compound & symmetry & case & theory & theoretical VBM–CBM gap [eV] \\
\hline
B₄InSb₅ & R3m & - & HSE06 & 0.00 \\
Rb₂PbCdCl₆ (rubidium lead cadmium chloride) & P4/mmm & under 3 GPa & HSE06@PBE & 1.46 \\